Crystal & Symmetry & System & Method & Remark & Result \\
\hline
MoNbS$_2$Se$_2$ & Imm2, No. 44 & neutral v$_{\mathrm{Se}}$ defect (next to 3 Mo), calculated in a cell of 24 atoms & rVV10 & - & density of states N(E) averaged over approximately E$_F$ ± 0.4 eV 0.529 states/eV per atom \\
Mg4Au2Sn & R-3m & neutral Sn vacancy, 28-atom cell & DFT (PBEsol) & - & density of states N(E) averaged over approximately E$_F$ ± 0.4 eV 0.357 states/eV per atom \\
Sn$_2$FeNb$_6$ & P31m, No. 157 & - & DFT (r2SCAN) & - & density of states N(E) averaged over approximately E$_F$ ± 0.4 eV 0.712 states/eV per atom \\
VMoTa$_2$S$_8$ & Pmm2, No. 25 & - & optB86b-vdW & - & density of states N(E) averaged over approximately E$_F$ ± 0.4 eV 0.496 states/eV per atom; electron spin polarization in an energy window around E$_F$ -7.29 %; maximum site-projected spin moment 0.932 Bohr magnetons \\
CuPt$_6$W & P4/mmm, No. 123 & - & OFR2 & - & density of states N(E) averaged over approximately E$_F$ ± 0.4 eV 0.721 states/eV per atom \\
Mn$_2$CrSi & P4/mmm, No. 123 & neutral Cr$_{\mathrm{Mn}}$ defect, calculated in a cell of 32 atoms & optB86b-vdW & - & density of states N(E) averaged over approximately E$_F$ ± 0.4 eV 0.796 states/eV per atom \\
AuSrP & I$\bar{4}$m2, No. 119 & neutral v$_{\mathrm{P}}$ defect, calculated in a cell of 30 atoms & DFT (r2SCAN) & - & density of states N(E) averaged over approximately E$_F$ ± 0.4 eV 0.214 states/eV per atom \\
YAu3 & Pmmn & Cu substituting for Au (site 1 of 2), 1 in 24 & r2SCAN+SOC & - & density of states N(E) averaged over approximately E$_F$ ± 0.4 eV 0.351 states/eV per atom \\
Cu11Ga3 & Pm & In substituting for Ga (site 1 of 2), 1 in 6 & DFT-LDA & - & density of states N(E) averaged over approximately E$_F$ ± 0.4 eV 0.295 states/eV per atom \\
TaZr$_2$Si$_2$ & P4/mbm, No. 127 & - & hybrid DFT (HSE06) & doubtful: the average over energy may be far from the value at the Fermi level itself, and can even change the other way & density of states N(E) averaged over approximately E$_F$ ± 0.4 eV 0.344 states/eV per atom \\
Al$_3$ZnRu$_2$ & P4/mmm, No. 123 & Mg$_{\mathrm{Zn}}$ defect, substituted fraction x = 1/4 & DFT (PBEsol) & - & density of states N(E) averaged over approximately E$_F$ ± 0.4 eV 0.336 states/eV per atom \\
AlCuIrMg & F$\bar{4}$3m, No. 216 & Ni$_{\mathrm{Ir}}$ defect, substituted fraction x = 1/8 & DFT (PBEsol) & doubtful & density of states N(E) averaged over approximately E$_F$ ± 0.4 eV 0.375 states/eV per atom \\
Ga$_8$AgMg$_2$ & P4/mmm, No. 123 & - & DFT-LDA & - & density of states N(E) averaged over approximately E$_F$ ± 0.4 eV 0.369 states/eV per atom \\
AlV$_3$ & P4/mmm, No. 123 & - & MS-B86bl & - & density of states N(E) averaged over approximately E$_F$ ± 0.4 eV 0.849 states/eV per atom \\
ZnPt$_5$Sc$_2$ & Pbam, No. 55 & - & r2SCAN+SOC & - & density of states N(E) averaged over approximately E$_F$ ± 0.4 eV 0.144 states/eV per atom \\
niobium gallium carbide MAX phase & P6$_3$/mmc, No. 194 & Si$_{\mathrm{Ga}}$ defect, substituted fraction x = 1/8 & hybrid DFT (HSE06) & - & density of states N(E) averaged over approximately E$_F$ ± 0.4 eV 0.316 states/eV per atom \\
Co$_2$Fe$_4$SiGe & P$\bar{4}$m2, No. 115 & - & DFT (r2SCAN) & - & density of states N(E) averaged over approximately E$_F$ ± 0.4 eV 0.579 states/eV per atom; electron spin polarization in an energy window around E$_F$ -27.91 %; maximum site-projected spin moment 2.880 Bohr magnetons; Fe$_2$CoGe–Fe$_2$CoSi mixing energy (F$\bar{4}$3m endmembers as reference) 4.337 meV atom⁻¹ \\
Heusler ScCu2Ga & Fm-3m & Lu substituting for Sc, 1 in 8 & BLYP & - & density of states N(E) averaged over approximately E$_F$ ± 0.4 eV 0.356 states/eV per atom \\
Cu$_3$Ag$_2$Co$_3$ & Cm, No. 8 & - & hybrid DFT (HSE06) & - & density of states N(E) averaged over approximately E$_F$ ± 0.4 eV 0.292 states/eV per atom \\
Mo$_3$TiS$_2$Se$_6$ & Cm, No. 8 & P$_{\mathrm{S}}$ defect (next to 1 Mo and 2 Ti), substituted fraction x = 1/4 & HSE06+D3(BJ) & - & density of states N(E) averaged over approximately E$_F$ ± 0.4 eV 0.224 states/eV per atom \\
HfZr2Ti5N4 & Pmm2 & - & r2SCAN+SOC & - & density of states N(E) averaged over approximately E$_F$ ± 0.4 eV 0.484 states/eV per atom \\
ZnPtIrZr & I$\bar{4}$m2, No. 119 & - & BEEF-vdW & - & density of states N(E) averaged over approximately E$_F$ ± 0.4 eV 0.335 states/eV per atom \\
Ru$_2$YCP & C2/c, No. 15 & La$_{\mathrm{Y}}$ defect, substituted fraction x = 1/6 & BEEF-vdW & - & density of states N(E) averaged over approximately E$_F$ ± 0.4 eV 0.377 states/eV per atom \\
Al$_2$PtSrSi & Fmm2, No. 42 & - & rSCAN & - & density of states N(E) averaged over approximately E$_F$ ± 0.4 eV 0.321 states/eV per atom \\
Ti3Ta2NbRu6 & I4/mmm & neutral Nb-on-Ti antisite (site 1 of 2), 24-atom cell & DFT (PBEsol) & - & density of states N(E) averaged over approximately E$_F$ ± 0.4 eV 1.129 states/eV per atom \\
Ti2W5 & R-3m & - & optB88-vdW & - & density of states N(E) averaged over approximately E$_F$ ± 0.4 eV 0.858 states/eV per atom \\
AlNiTa$_4$ & P4/mcc, No. 124 & Ga$_{\mathrm{Al}}$ defect, substituted fraction x = 1/4 & DFT (r2SCAN) & - & density of states N(E) averaged over approximately E$_F$ ± 0.4 eV 0.677 states/eV per atom \\
Sn$_2$Ni & Fm$\bar{3}$m, No. 225 & neutral Ni$_{\mathrm{i}}$ defect, calculated in a cell of 24 atoms & rev-vdW-DF2 & - & density of states N(E) averaged over approximately E$_F$ ± 0.4 eV 0.444 states/eV per atom \\
VHf$_6$CN$_6$ & I4/mmm, No. 139 & W$_{\mathrm{Hf}}$ defect (site 3 of 3), with 16.7% tungsten & MS-B86bl & - & density of states N(E) averaged over approximately E$_F$ ± 0.4 eV 0.418 states/eV per atom \\
Ti$_2$Hf$_2$CN$_3$ & P4/mmm, No. 123 & neutral v$_{\mathrm{N}}$ defect (next to 4 Hf and 2 Ti), calculated in a cell of 32 atoms & DFT (r2SCAN) & - & density of states N(E) averaged over approximately E$_F$ ± 0.4 eV 0.365 states/eV per atom \\
SnPd$_7$P$_2$Te$_2$ & I4/mmm, No. 139 & - & HSEsol & - & density of states N(E) averaged over approximately E$_F$ ± 0.4 eV 0.285 states/eV per atom \\
ZnAg$_2$Pd$_2$ & I4/mmm, No. 139 & - & DFT-LDA & - & density of states N(E) averaged over approximately E$_F$ ± 0.4 eV 0.268 states/eV per atom \\